DFT results

[GW (G0W0@PBE)] rutile (titanium(IV) oxide), +3% shear strain between [001] and [100]: calculated smallest direct gap = 3.189 eV; vs observed: unstrained TiO2 (rutile, P42/mnm): smallest direct gap 3.2 eV
[r2SCAN+D3(BJ)-ATM] Zr3N4 (I-43d): calculated smallest direct gap = 2.040 eV; vs observed: Zr3N4 (cubic Th3P4 type, I-43d): band gap 1.6 eV (direct; spectroscopy combined with theory, soft X-ray spectroscopy)